Computed values

Calculations on Zn substituting for In (next to 1 As and 3 Sb) in In2Al4AsSb5 [P1] (1 in 4) with hybrid DFT (HSE06) (remark: doubtful: it includes the strain energy of another functional's geometry) yield a ΔE$_{sub}$ of 0.62 eV.

Calculations on Ga5Al3Se7S [P3m1] with PET-OMat-S+D3(BJ) (machine-learned potential) yield an elastic stiffness c44 of 8.52 GPa and a Poisson's ratio ν$_H$ in the Hill approximation of 0.242.

With DFT (PBEsol), we obtain for a neutral missing Sb atom (VSb) in CrSbSe [P2$_1$3] (supercell of 24 atoms) a total magnetic moment per cell of 25 Bohr magnetons and a maximum site-projected spin moment of 3.177 Bohr magnetons.

With vdW-DF3-opt2, we obtain for the (010) surface plane of GeS$_2$ [Fdd2] (9.4 Å thin film) (remark: doubtful: it includes the strain energy of another functional's geometry) a surface formation energy of 0.32 J/m².

Calculations on the (010) surface plane of CdGePAs [Cc] (4.1 Å thin film) with PBEsol+D3(BJ) (remark: doubtful: it includes the strain energy of another functional's geometry) yield a surface formation energy of 0.80 J/m².

Calculations on Ti$_3$InN [Cmmm] with HSE12 yield a density of states within about 0.4 eV of the Fermi energy of 0.415 states/eV per atom.

With PET-MAD-S 1.6 (machine-learned potential), we obtain for Ta$_5$Au [Cmmm] a modulus of rigidity (Hill average) of 68.86 GPa, an aggregate Young's modulus Y (VRH) of 182.0 GPa, a Poisson's ratio ν$_H$ in the Hill approximation of 0.321, a longitudinal sound speed in the polycrystalline material of 3.904 km s⁻¹, a transverse elastic wave velocity in the polycrystal of 2.003 km s⁻¹ and a θ$_D$ from elastic constants of 256.0 K.

Calculations on Pt$_9$LiAg$_2$ [P$\bar{3}$m1] with vdW-DF3-opt1 yield a calculated VBM–CBM gap of 0.00 eV.